Calculations on a Co dopant on a Si site (Co_Si) in zinc blende SiC (1E20 defects/cc, defect charge +1, free-carrier scattering off) with r²SCAN + T-matrix and Boltzmann transport (remark: this method missed its lab check on dopants that give free carriers) yield an avg. phonon-defect scattering rate (ΔM only, f = 2 THz) of 0.087 ns⁻¹, an avg. phonon-defect scattering rate (ΔM only, f = 3 THz) of 0.53 ns⁻¹, an avg. phonon-defect scattering rate (ΔM only, f = 4 THz) of 2.2 ns⁻¹, an avg. phonon-defect scattering rate (ΔM only, f = 6 THz) of 30 ns⁻¹, an avg. phonon-defect scattering rate (ΔM only, f = 8 THz) of 110 ns⁻¹ and an avg. phonon-defect scattering rate (ΔM only, f = 12 THz) of 43 ns⁻¹.